Calculated properties

WC predicts that Cd6S5Se (P3m1, No. 156) has a hole mass (harmonic mean over directions) of 0.320 m_e.

PBEsol predicts that Zn3SiGe2N6 (C2/m, No. 12) (remark: doubtful) has a hole mass (harmonic mean over directions) of 0.647 m_e.

PBEsol predicts that Cd5SeTe4 (Imm2, No. 44) has a hole mass (harmonic mean over directions) of 0.138 m_e.

PBE gives thallium arsenic selenide (Tl3AsSe3) (R3m, No. 160) (-1% biaxial strain parallel to (10-10)) a hole mass (harmonic mean over directions) of 0.684 m_e, an energy relative to the unstrained cell of 0.254 meV/atom and a mean in-plane stress, positive in tension of -0.165 GPa.

PW91 gives Sr2ZrTiO6 (P4/mbm, No. 127) (remark: doubtful) a hole mass (harmonic mean over directions) of 1.732 m_e.

PBE predicts that LaLuSi2O7 (C2, No. 5) ([100], [010] shear strain component = +6.75%) (remark: doubtful) has a hole mass (harmonic mean over directions) of 1.957 m_e.

PBE gives CaSrTi2O6 (P4mm) (-1.5% biaxial strain in the (001) plane) (remark: doubtful) a hole mass (harmonic mean over directions) of 1.520 m_e.

LDA gives Ga3PAs2 (P3m1) a hole mass (harmonic mean over directions) of 0.083 m_e.

PBEsol gives InAlP2 (P3m1) (+3% uniaxial strain along [1-100], other dimensions held) a hole mass (harmonic mean over directions) of 0.251 m_e, an energy relative to the unstrained cell of 7.918 meV/atom and a uniaxial stress, positive in tension of 3.814 GPa.

r2SCAN+D4 gives CsLuC2O6 (C2/c, No. 15) (uniaxially strained by -1% along [100]) (remark: doubtful) a hole mass (harmonic mean over directions) of 2.941 m_e.

LDA gives SnGe5Se2Te4 (Cm, No. 8) (uniaxially strained by +2% along [001]) (remark: doubtful: the gap is so narrow that the bands may be inverted) a hole mass (harmonic mean over directions) of 0.139 m_e.

r²SCAN predicts that KLaHf2O6 (P4/mmm, No. 123) (remark: doubtful) has a hole mass (harmonic mean over directions) of 1.599 m_e.